| Formula | Case | Method | Remark | Nearest-neighbor distance of Sn [Å] |
|---|---|---|---|---|
| Sn_i in a-SiCN:H ([H] = 21 at.%) | q = +2, average of the lowest-energy sites of the cells | r2SCAN | this method missed its lab check; the glass is a bond-switching model; the guest binds to a flaw of the glass in some cells | 2.09 |
| interstitially incorporated Sn in amorphous Ta2O5 | q = +3, average of the lowest-energy sites of the cells | r2SCAN | this method missed its lab check; a learned potential made the glass | 2.06 |
| isolated Sn atom dissolved interstitially in an amorphous Si-rich SiN:H dielectric (H atomic fraction 13%) | q = 0, average of the lowest-energy sites of the cells | r2SCAN | this method missed its lab check; the glass is a bond-switching model | 2.13 |